Simulation summary

* zero-bias MIM junction of FE HfO₂(001) (Pca2_1) with Ir(111) on both sides, 8 cation planes thick, fcc Ir strained to fit the film, abrupt single-domain model, polarization counted from cubic fluorite, at the interface that the polarization points away from: r2SCAN+rVV10 (remark: not checked against measurements; the electrode is strained by up to 6.4%) N_contacts/A for O(film)–Ir(electrode) 7.6 per nm², d_min(O_film–Ir_electrode) 1.98 Å, average contact length d_avg from oxygen in the film to iridium in the electrode 1.98 Å, N_contacts/A for Hf(film)–Ir(electrode) 22.9 per nm², d_min(Hf_film–Ir_electrode) 3.43 Å, average contact length d_avg from hafnium in the film to iridium in the electrode 3.54 Å